Crystal & Case & Method & Remark & Result \\
\hline
nitrogen substituting for oxygen near the interface of amorphous SiO$_{2}$ on amorphous InGaZnO$_{4}$ & 1.3 Å into the amorphous InGaZnO4 from interface 1, at a site bonded to 1 Ga + 2 In & TASK & one site in one model; a metastable level in HSE06; includes a wider rearrangement of the stack; not converged with the cell's size; the same calculation in HSE06 missed its lab check & thermodynamic transition level ε(+3/+2) relative to the valence band maximum of amorphous InGaZnO$_{4}$ 1.26 eV \\
interstitial O near the interface of amorphous HfO2 on amorphous InGaZnO4 & 1.1 Å into the amorphous HfO2 from interface 2, bonded to 1 Hf + 1 O + 1 Zn at charge +2, bonded to 3 Hf at charge -2 & TASK & one site in one model; one charge is only metastable; the glass itself may hold the carrier; its depth differs with its charge; the same calculation in HSE06 missed its lab check & thermodynamic transition level ε(+2/0) relative to the valence band maximum of amorphous InGaZnO$_{4}$ 0.19 eV; thermodynamic transition level ε(+1/0) relative to the valence band maximum of amorphous InGaZnO$_{4}$ -0.15 eV \\
zinc substituting for aluminum near the interface of amorphous Al$_{2}$O$_{3}$ on amorphous InGaZnO$_{4}$ & 0.9 Å into the amorphous Al2O3 from interface 1, at a site bonded to 4 O & HISS & one site in one model; a metastable level in HSE06; includes a wider rearrangement of the stack; involves a charge at which the stack's own anions bond to each other; not converged with the cell's size; the same calculation in HSE06 missed its lab check & thermodynamic transition level ε(+1/0) relative to the valence band maximum of amorphous InGaZnO$_{4}$ 1.98 eV \\